Simulation summary

| compound | space group | case | method | remark | formation energy [eV] |
|---|---|---|---|---|---|
| TiNbGe4 | #38 | neutral point defect C_i, relative to the pure elements, supercell of 30 atoms | rev-vdW-DF2 | doubtful: it includes the strain energy of another functional's geometry | 2.74 |
| CdZn3O4 | #156 | neutral point defect V_O (site 3 of 4), relative to the pure elements, supercell of 32 atoms | r2SCAN | doubtful: it includes the strain energy of another functional's geometry | 4.29 |
| WMo | #67 | neutral point defect W_Mo, 36-atom simulation cell, Mo-rich chemical potentials | PBEsol | - | 0.01 |
| MoS2 | - | neutral Mo-on-S antisite in a sheet, 36-atom cell, Mo-rich | MACE-MPA-0 (machine-learned potential) | - | 3.10 |
| BaPtSi3 | #107 | neutral point defect C_i, relative to the pure elements, supercell of 25 atoms | PBEsol | - | 1.66 |
| Sc2In2AlN5 | C2/m | neutral Al-on-In antisite, 30-atom cell, from the pure elements | r2SCAN | - | -2.48 |
| Hf3ZrS8 | #164 | neutral point defect V_S (site 3 of 4), relative to the pure elements, supercell of 36 atoms | r2SCAN | doubtful: it includes the strain energy of another functional's geometry | 4.29 |
| Ir4ZnAlB4 | C2/m | neutral B vacancy (site 1 of 2), 30-atom cell, from the pure elements | PBEsol | - | 1.38 |
| LaCo2B2 | #139 | neutral point defect V_B, relative to the pure elements, supercell of 25 atoms | PBEsol | - | 2.46 |
| Zn3SSeTe | P3m1 | neutral Se vacancy, 24-atom cell, from the pure elements | PBE+D3 | doubtful: it includes the strain energy of another functional's geometry | 3.38 |
| Ta2W2CN | #10 | neutral point defect V_N, relative to the pure elements, supercell of 24 atoms | r2SCAN | doubtful: it includes the strain energy of another functional's geometry | 1.90 |
| SrAl4 | I4/mmm | neutral N interstitial, 25-atom cell, Sr-rich | r2SCAN | doubtful | -1.14 |